[LDA] Sr3Cu2AgZn3 (P-62c): density of states within about 0.4 eV of the Fermi level = 0.593 states/eV per atom
[HSE06] CaCu₂Al (R-3m, rhombohedral), neutral H interstitial (Hᵢ), 32-site supercell: density of states within about 0.4 eV of the Fermi level = 0.343 states/eV per atom
[r²SCAN] HfIrRh2 (P4/mmm), neutral O interstitial, 32-atom cell: density of states within about 0.4 eV of the Fermi level = 0.713 states/eV per atom
[r²SCAN] BaRhSbF (P4/nmm, tetragonal): density of states within about 0.4 eV of the Fermi level = 0.439 states/eV per atom
[HSE06] ordered Ta₀.₅Nb₀.₅W₃ (P4/mmm, tetragonal), substitutional Hf on the Ta site (Hf_{Ta}), on 1 of 4 sublattice sites: density of states within about 0.4 eV of the Fermi level = 0.354 states/eV per atom
[v2-sregTM] ZrV2Te6, Bi substituting for Te (next to 2 V and 1 Zr) in a sheet, 1 in 18: density of states within about 0.4 eV of the Fermi level = 0.527 states/eV per atom, spin polarisation near the Fermi level = 43.49 %, largest spin moment on one atom = 1.734 μB
[BEEF-vdW] Pd6CuAs (C2/m): density of states within about 0.4 eV of the Fermi level = 0.727 states/eV per atom
[BEEF-vdW] Mn2FeAl (F-43m): density of states within about 0.4 eV of the Fermi level = 1.230 states/eV per atom, spin polarisation near the Fermi level = 13.03 %
[r²SCAN+SOC] LiBa₃Ta₂O₉ (P-3m1, trigonal): density of states within about 0.4 eV of the Fermi level = 0.636 states/eV per atom
[PBEsol] Ta₄AlGe (I422, tetragonal), substitutional Bi on the Ge site (Bi_{Ge}), on 1 of 4 sublattice sites: density of states within about 0.4 eV of the Fermi level = 0.635 states/eV per atom
[SOGGA] Ni₆Co₈AlRu (I4/mmm, tetragonal): density of states within about 0.4 eV of the Fermi level = 1.273 states/eV per atom, spin polarisation near the Fermi level = -48.15 %, largest spin moment on one atom = 1.427 μB
[HSE06] Cr₂MoVO₆ (R3, rhombohedral), substitutional Au on the Cr site (Au_{Cr}) (site 2 of 2), on 1 of 8 sublattice sites: density of states within about 0.4 eV of the Fermi level = 0.064 states/eV per atom, spin polarisation near the Fermi level = -100 %, net spin moment of the cell = 3 μB, largest spin moment on one atom = 2.556 μB
[PBEsol] TiVSi (P4/nmm, tetragonal): density of states within about 0.4 eV of the Fermi level = 0.600 states/eV per atom
[OFR2] Cu11Ga3 (Pm), Si substituting for Ga (site 1 of 2), 1 in 6: density of states within about 0.4 eV of the Fermi level = 0.297 states/eV per atom
[PBEsol] Hf₅Si₃ (P6₃/mcm, hexagonal): density of states within about 0.4 eV of the Fermi level = 0.475 states/eV per atom
[HSE06] Fe2ZnAl (P4/mmm): density of states within about 0.4 eV of the Fermi level = 0.331 states/eV per atom, spin polarisation near the Fermi level = -33.46 %, largest spin moment on one atom = 2.979 μB